Computed values

We ran LDA on ScBAlN3 (space group P3m1) (remark: doubtful: the gap is so narrow that the bands may be inverted) and found that its hole effective mass m_h* harmonically averaged over directions is 0.474 m₀.